Simulation summary

Q: What does r2SCAN give for NdVO₃ in Pnma?
A: The crystallographic density Dx is 6.83 g/cm3 and the energy relative to the most stable decomposition products is -93 meV atom⁻¹.
Experiment gives it a density of 6.868 g/cm³ (perovskite, from unit-cell volume).